| crystal | case | theory | remark | log10 k_fwd (s⁻¹) at 200 °C | log10 k_fwd (s⁻¹) at 300 °C | log10 k_fwd (s⁻¹) at 400 °C |
|---|---|---|---|---|---|---|
| H elimination from adsorbed Si3H8 to adsorbed SiH3SiH2SiH2 on Si-terminated CoSi2(111) carrying 3.4 EtCp/nm² | 1.49 nm² cell | harmonic transition-state theory on RPBE//rev-vdW-DF2 | the layer has a lower arrangement that the search missed; the barrier may be too high, as the path starts above the reactants' lowest state; the reactant is unbound in this method, so this means little | -14.9 | -10.4 | -7.2 |
| reaction Ti(NH3)CpCl* → Ti(NH3)(Cp)* + Cl* on N/Ti-terminated TiN(100) | - | harmonic transition-state theory on r2SCAN+rVV10//rev-vdW-DF2 | the same calculation in rev-vdW-DF2 missed its lab check on barriers | 4.7 | 6.4 | 7.4 |